DFT results

Within r2SCAN+D4, ZnP2O6N2H6 (P-3) is found to have a formation energy of -1.38 eV per atom.

Within r2SCAN+U, GaCu16La15O48 (Cm) is found to have an average volume per atom of 11.6 Å³/atom.

Within r²SCAN, Cu3B5O9 (P212121) is found to have a bulk modulus B0 of 64 GPa.

Within r²SCAN, V2U2CuRbO12 (P21/c) is found to have a net spin moment of 0.00 μ_B/atom.

Interstitial H in MgTe (F-43m) was studied in the study of a defect (r2SCAN, against HSE06's band edges), where its defect formation energy at mid-gap under the most favorable growth conditions equals 2.01 eV.

SbTeS (P-1) was studied in r2SCAN+rVV10, where its bulk modulus B0 equals 28 GPa.

LuAsO4 (I41/amd) was studied in r²SCAN, where its ρ equals 6.91 g/cc, its decomposition energy (negative if stable) equals -207 meV per atom and its E_coh per atom equals 5.67 eV per atom.

Sr2Cu2CoO2S2 (I4/mmm) was studied in HSE, where its calculated minimum direct band gap equals 2.64 eV.

NaPtGa2 (R-3m) was studied in r²SCAN, where its G equals 23 GPa and its Young modulus equals 58 GPa.

RhNiPrAs2 (P4/nmm) was studied in r²SCAN, where its average volume per atom equals 17.4 Å³/atom.

Within r2SCAN, from the elastic constants, Pd7Zn6PbF42 (R-3) is found to have a longitudinal elastic wave velocity of the polycrystalline aggregate of 3.74 km s⁻¹, a transverse elastic wave velocity vt of the polycrystalline material of 2.21 km s⁻¹ and a Debye characteristic temperature from elastic data of 299 K.

Cs2Be17NiHf18SnTe17 (C2) was studied in r2SCAN+rVV10, where its bulk modulus B0 equals 31 GPa.

The (110) surface of YNi4Si (Cmmm) was studied in r²SCAN, where its r2SCAN E_ads(N2, molecular) equals -1.90 eV.

Sn14Al27AgTe14 (P1) was studied in HSEsol, where its calculated bandgap energy equals 0.78 eV.

LiCa6Nb16O32 (P2) was studied in r²SCAN, where its average volume per atom equals 12.5 Å³/atom.

Within r²SCAN, CoTc3Ge4 (R3) is found to have an average volume per atom of 14.1 Å³/atom.